Computed values

PtSeS (space group P3m1) was studied in HSE06, where its computed band gap equals 0.68 eV.

NiSr2PoO6 (space group I4/m) was studied in r2SCAN+U, where its volume equals 13.2 Å³ per atom.

In2CaAsP (space group P-3m1) was studied in HSE06, where its computed band gap equals 0.93 eV.

Ni3Re2Si (space group P63/mmc) was studied in r2SCAN, where its shear modulus equals 150 GPa and its Young's modulus equals 388 GPa.